Simulation summary

Compound  System  Functional  Remark  d(Ga–O) [angstrom]  d(Ga–C) [angstrom]  Shortest Ga(adsorbate)–O(surface) bond length [angstrom]  Distance from Ga to the farthest surface O atom bonded to it [angstrom]  z coordinate relative to the highest non-hydrogen atom of the slab without adsorbate [angstrom]
hydroxylated β-Ga2O3(010), with 5.8 terminal OH and 5.8 bridging OH per nm²  Ga atom (in C2H6GaO; bonded to O and C, and to 2 O of the surface) of the adsorbed product of the step O-GaEt2* + H2O → O-GaEt(OH)* + C2H6 (earlier: GaEt3 binds at O-H and loses Et as C2H6), coverage 0.73 per nm²  r2SCAN+rVV10  the product may have lower forms  1.92  1.95  1.85  1.96  -0.1